First-principles data

Compound & System & Theory & Remark & Log10 of the uptake rate on Mo(110) over that on SiO2 (150 °C) & Log10 of the uptake rate on Mo(110) over that on SiO2 (250 °C) & Log10 of the uptake rate on Mo(110) over that on SiO2 (350 °C) \\
\hline
clean molybdenum (110) versus OH-terminated amorphous SiO2 (4.1 OH/nm²) & initial uptake of (cyclopentadienyl)trimethoxohafnium with no inhibitor, precursor gas at 10 Pa & transition-state theory on optB88-vdW//r²SCAN+rVV10 (no better than guessing on published processes) & r2SCAN+rVV10 missed its lab check on sticking probabilities; first steps on ideal surfaces, not a film's selectivity; one patch of a glass that a learned potential made; the slab has a lower form; this approach missed its lab check on selectivity; uptake on Mo(110) may be too high & 0.0 & 0.0 & 0.1 \\